compound, symmetry, theory, softest optical mode frequency at q = 0 (negative if unstable) [cm-1]
Zr6NiIn2, P-62m, SevenNet-l3i5 (machine-learned potential), 58.09